Compound	Method	Remark	ΔE_rxn (species adsorbed separately) [eV]
CH2CH2OH* dissociation to CHCH2OH* + H* at the (0001) surface of ruthenium	RPBE//rev-vdW-DF2	not checked against measurements	-0.19